Task: estimate the r2SCAN+U ΔSCF, scaled to measurement result for monoclinic SrMgSi2O6 (C2/c, #15).
Answer: estimated lowest Eu²⁺ 4f→5d absorption energy 3.04 eV